Task: estimate the strained cells' levels (r2SCAN, without spin-orbit coupling) result for monoclinic Zn$_{2}$Sn$_{2}$AsP$_{3}$ in C2.
Answer: electron deformation potential 6.6 eV

Q: What does strained cells' levels (r2SCAN, without spin-orbit coupling) give for half-Heusler NbCoSn?
A: The electron deformation potential is 0.3 eV.

Q: What does strained cells' levels (r2SCAN, without spin-orbit coupling) give for monoclinic Lu$_{2}$UO$_{6}$ in P2/c (temperature: 900, bands: hse06, carriers: electrons, doping: 19)?
A: The electron deformation potential is 1.0 eV.

Task: estimate the strained cells' levels (r2SCAN, without spin-orbit coupling) result for AgCd2GaSe2S2 in Cm.
Answer: electron deformation potential 3.8 eV

Task: estimate the strained cells' levels (r2SCAN, without spin-orbit coupling) result for CdGaSbS in R3m.
Answer: electron deformation potential 4.2 eV

Task: estimate the strained cells' levels (r2SCAN, without spin-orbit coupling) result for rhombohedral CaBi$_{2}$Se$_{4}$ in R$\bar{3}$m.
Answer: electron deformation potential 3.6 eV

Task: estimate the strained cells' levels (r2SCAN, without spin-orbit coupling) result for KLiZnO2 in C2/m.
Answer: electron deformation potential 3.6 eV

Q: What does strained cells' levels (r2SCAN, without spin-orbit coupling) give for CaAl2Sb2O7 in R-3 (temperature: 900, bands: hse06, carriers: electrons, doping: 19)?
A: The electron deformation potential is 2.9 eV.

Q: What does strained cells' levels (r2SCAN, without spin-orbit coupling) give for Cd2ZnSe3 in Cmc21 (temperature: 900, bands: hse06, carriers: electrons, doping: 19)?
A: The electron deformation potential is 4.9 eV.

Q: What does strained cells' levels (r2SCAN, without spin-orbit coupling) give for rhombohedral La$_{6}$WO$_{12}$ in R$\bar{3}$?
A: The electron deformation potential is 1.7 eV.

Task: estimate the strained cells' levels (r2SCAN, without spin-orbit coupling) result for BaZn(CO3)F2 in P63/m.
Answer: electron deformation potential 4.2 eV

Q: What does strained cells' levels (r2SCAN, without spin-orbit coupling) give for monoclinic BaGa$_{4}$O$_{7}$ in C2/c?
A: The electron deformation potential is 3.1 eV.